When In on the Sn site (3-fold site) in Sn<sub>2</sub>CGe (R3m, rhombohedral) (site fraction 1/14) is calculated with PBEsol, the lattice parameter along the a axis is 3.874 Å, the c is 19.96 Å, the average nearest-neighbor distance at the 3-coordinate dopant site is 2.360 Å and the ΔV<sub>atom</sub>/V<sub>atom</sub> is -0.753 %.
When Al2NP (Pmc21) is calculated with PBE, the volume per atom is 15 Å³ per atom.